Calculated properties

[PET-MAD-S 1.6 (machine-learned potential)] Sn4SeS3 in #2 (remark: doubtful: it includes the strain energy of another functional's geometry): energy relative to the Cm order with 50% unlike pairs = -0.222 meV/atom
[HSE06 hybrid DFT] MgAg2SnTe3Se in #40 (remark: doubtful: it includes the strain energy of another functional's geometry): energy relative to the Cm order with 50% unlike pairs = 3.474 meV/atom
[HSE06+D3] In4TeSeS2 in P1: energy relative to the Cm order with 50% unlike pairs = -2.284 meV/atom
[DFT (PBEsol)] Cu2ZnGeTe3Se in #8, P1-type order, 50% pairs of dissimilar atoms: energy relative to the Cm order with 50% unlike pairs = 0.094 meV/atom
[GFN1-xTB (tight binding)] Si2GeC3 in #8, Cm-type order, 33% pairs of dissimilar atoms (remark: doubtful: it includes the strain energy of another functional's geometry): energy relative to the Cm order with 50% unlike pairs = 3.219 meV/atom
[WC] Li2PbGeS3Se in Cmm2, Cm order with 44% unlike pairs (remark: doubtful: it includes the strain energy of another functional's geometry): energy relative to the Cm order with 50% unlike pairs = 7.008 meV/atom